triclinic C$_{14}$H$_{17}$N$_5$O (#2) was studied in r2SCAN+rVV10, where its m$_e$* (27° from a*) equals 6.6 mₑ and its electron effective mass at 7° from [110] equals 20 mₑ.

Within r2SCAN+rVV10, monoclinic PtP$_2$Br$_8$ (#12) is found to have an electron effective mass in a direction tilted 8 degrees from the a axis of 0.46 mₑ, an electron effective mass along b of 0.88 mₑ and an electron effective mass at 8° from c* of 1.2 mₑ.